DFT results

## Bi3Sb (Cm), +2.25% uniaxial strain along [100]
optB88-vdW results
volume: 38 Å³ per atom

## CdSiMoO$_6$ (P312), +3.6% uniaxial strain along [1-100]
PBEsol results
volume: 11 Å³ per atom

## Fe$_2$ScIn$_3$S$_8$ (R$\bar{3}$m), +0.75% biaxial strain in the (0001) plane
SevenNet-l3i5 (machine-learned potential) results
volume: 22 Å³ per atom

## KLiO (P63/mmc)
PBE results
volume: 14 Å³ per atom